Computed values

When the antimony–vacancy pair (Sb_{Si}–Vac_{Si}) in c-elemental silicon (charge 0, spin 1/2, about Cs symmetry, nucleus: Si with 3 Si at 2.34 to 2.35 Å, with the most spin) is calculated with HSE06 (remark: the ground state is unsure; the isotropic part lacks core polarization), the ²⁹Si A-tensor principal component of least magnitude is -255 MHz, the ²⁹Si principal hyperfine coupling constant (intermediate in magnitude) is -256 MHz and the largest-magnitude principal value of the ²⁹Si hyperfine tensor is -423 MHz.

We ran PBE0-D3(BJ)/SMD//B3LYP-D4 on aqueous-phase Si-N cleavage by HF + H3PO4 in Si(NHSiH3)3-NH2 (SiN cluster model) (microsolvated by 3 additional H2O, c(preassociated etchant) = 1 mol/L, associative path) (remark: this method missed its lab check; the change with temperature is unreliable; ωB97M-V's Si-N barriers are far below those from measured etch rates) and found that its log10 of the per-bond transition state theory rate in s⁻¹ at 80 °C with 1 M preformed etchant complex is 2.6 and its log10 of the per-bond transition state theory rate in s⁻¹ at 160 °C with 1 M preformed etchant complex is 4.6.

When gallium on the hafnium site in ordered Hf0.5Zr0.5O2 in Pc (polar orthorhombic phase, Hf and Zr in alternate (001) planes, charge 0, spin 1/2, about C1 symmetry, nucleus: Hf with 7 O at 2.02 to 2.36 Å, 2.36 Å from the atom with the most spin) is calculated with PBEsol on HSE06 geometries (remark: a lower, rearranged state exists; the isotropic part lacks core polarization), the Hf-177 isotropic HFCC is -10.9 MHz and the dipolar ¹⁷⁷Hf hyperfine coupling constant T (A∥ = a_iso + 2T) is -0.25 MHz.

We ran transition-state theory on r2SCAN+rVV10 (no better than guessing on published processes) on the initial uptake of bis(tert-butylimido)bis(dimethylamido)molybdenum after the inhibitor acetylacetone (enol) (100 Pa; a full layer wherever it stays) on clean Mo(110) vs. a-Si3N4 bearing 4.3 NH2/nm² and 4.3 NH/nm² (precursor supplied at 10 Pa) (remark: this method missed its lab check on sticking probabilities; first steps on ideal surfaces, not a film's selectivity; one patch of a glass that a learned potential made; the slab has a lower form; this approach missed its lab check on selectivity; uptake on Mo(110) may be too low) and found that its log10 of the uptake rate ratio of Mo(110) to Si3N4 at 150 °C is -48.7, its log10 of the uptake rate ratio of Mo(110) to Si3N4 at 250 °C is -39.6 and its log10 of the uptake rate ratio of Mo(110) to Si3N4 at 350 °C is -33.4.

We ran scalar-relativistic Hartree-Fock on an isolated pair of neutral Al and Sb atoms (lowest electronic state found, spin-unrestricted) (remark: unlike r2SCAN's) and found that its excess of α over β electrons at an interatomic distance of 2 Å is 2.

We ran optB88-vdW//r2SCAN+rVV10 on the reaction [C2H3O2]* + Hf(NMe2)4 → NMe2* + [C2H3O2]Hf(NMe2)3 (Hf(NMe2)4 = tetrakis(dimethylamido)hafnium) at a full inhibitor layer of acetic acid (bound by AcOH + NH2* → C2H3O2* + NH3; 4.3 per nm²) on amorphous Si3N4 with 4.3 NH2 and 4.3 NH per nm² (1.16 nm² cell) (remark: not checked against measurements; its edge-sharing tetrahedra may be unusually reactive; one patch of a glass that a learned potential made; the slab has a lower form) and found that its reaction energy to the adsorbed products, relative to the separated reactants is -1.49 eV and its overall energy change of reaction from isolated reactants to isolated products is -0.54 eV.

When polar orthorhombic HfO2 (space group Pca2_1) with 6.25% of the cations replaced by La and 6.25% by Ta (biaxially strained (+2%) (001) film, one Hf28La2Ta2O64 special quasi-random supercell, monodomain state, direction 1 the long axis and direction 3 the polar axis, with P measured from fluorite) is calculated with r2SCAN (remark: not checked against measurements), the stress-form piezoelectric constant (e33) is -2.69 C/m2, the stress-form piezoelectric constant (e31) is -5.08 C/m2, the stress-form piezoelectric constant (e32) is -2.60 C/m2, the stress-form piezoelectric constant (e15) is -0.88 C/m2 and the stress-form piezoelectric constant (e24) is 0.13 C/m2.

When aqueous-phase scission of the silicon–oxygen bond in Si(OH)3-OSiH3 (a molecular model for SiO2) by HF (6 additional explicit H₂O, etchant at 1 mol L⁻¹, associative reaction path) is calculated with PBE0-D3(BJ)/SMD//B3LYP-D4 (remark: this method missed its lab check; in ωB97M-V/SMD it lies below a neighboring minimum, so is no barrier from that side), the Gibbs free energy of TS3 (Si-O bond cleavage) relative to the separated reactants at 25 °C is 46.9 kJ mol⁻¹.

We ran RPBE + transition-state theory with r2SCAN vibrations on titanium trialuminide in I4/mmm (Al-rich by 0.2 at.%, D0_22 phase) (remark: the same calculation in r2SCAN missed its lab check on diffusion in compounds; a lower path may exist) and found that its activation energy for net-transport (non-tracer) diffusion of Ti along the c axis at 300 °C is 4.33 eV, its log10 of the mass-transport (non-tracer) diffusion coefficient of Ti along the c axis in cm²/s at 100 °C is -59.4, its log10 of the mass-transport (non-tracer) diffusion coefficient of Ti along the c axis in cm²/s at 300 °C is -39.2 and its log10 of the mass-transport (non-tracer) diffusion coefficient of Ti along the c axis in cm²/s at 400 °C is -33.5.

When the reaction Ru(PF3)* → Ru* + PF3* on Al-terminated RuAl(100) is calculated with rev-vdW-DF2 (remark: this method puts whole depositions too far uphill; an adsorbate has partly split), the reaction energy at infinite separation of the adsorbed species is 0.12 eV.

We ran r2SCAN+rVV10//rev-vdW-DF2 on surface decomposition of SiFCH3* to SiCH3* + F* on the Si termination of NbSi2(10-12) (remark: the same calculation in rev-vdW-DF2 missed its lab check; the surface itself rearranges) and found that its forward activation barrier from the adsorbed reactant is 0.38 eV.

We ran rev-vdW-DF2//r2SCAN+rVV10 on the reaction aniline → C6H6N* + H* (by C-H scission) on pristine (110) surface of NiAl (0.92 nm² surface unit cell) (remark: not checked against measurements) and found that its reaction energy to the adsorbed products, relative to the separated reactants is -0.46 eV.

When Ag6 cluster adsorbed on clean InP(110) (lowest-lying isomer found, unreacted with the support) is calculated with rev-vdW-DF2 (remark: the same calculation in r2SCAN+rVV10 missed its lab check; a larger cell may hold a lower, longer shape), the binding energy per atom relative to isolated adatoms (positive = bound) is 0.48 eV, the energy per atom relative to the bulk metal is 0.59 eV, the binding energy per atom relative to free atoms (positive = bound) is 2.18 eV, the E_frag (4 + 2 atoms, fragments adsorbed) is -0.04 eV and the E_frag (3 + 3 atoms, fragments adsorbed) is 0.50 eV.

When the reactant complex of the gas-phase protolysis WH2Cp2 + HI → WH2CpI + CpH (spin singlet) is calculated with ωB97X-D3(BJ), the r_W–C (bond cleaved in the reaction) is 2.23 angstrom, the MBO of the W–C bond that breaks in the reaction is 2.49, the r_H–I (bond cleaved in the reaction) is 1.66 angstrom, the MBO of the H–I bond that breaks in the reaction is 0.81, the separation of the tungsten and iodine atoms between which the reaction forms a bond is 4.22 angstrom and the bond order (Mayer) of the W–I bond formed on going from reactants to products is 0.07.

We ran HSE06 ΔSCF on r2SCAN geometries on a Ga atom (with a share of the trapped electrons; neighbours O at 1.88, 1.89 and 1.98 Å; nearest metal In at 2.66 Å; 1.42 Å from the defect) at an O vacancy (charge 0; the missing O was bonded to 1 In and 2 Ga; nearest metals Ga at 1.4 Å, In at 1.9 Å, Ga at 2.0 Å, In at 3.5 Å and In at 3.6 Å) in amorphous oxide with a metal composition of In:Ga:Zn = 4:1:1 (remark: not checked against measurements; a learned potential made the glass) and found that its Ga 2p core-level shift (CLS) from the mean Ga binding energy in the pristine film is -0.36 eV.

When layered hexagonal (held flat) AlN with Hf on 18.8% of the cation sites and compensating vacancies on 6.25% of the cation sites (stress-free, one quasi-random Al36Hf9N48 cell) is calculated with r2SCAN+rVV10 (remark: not checked against measurements), the a-axis lattice parameter is 3.377 angstrom and the lattice parameter c is 4.277 angstrom.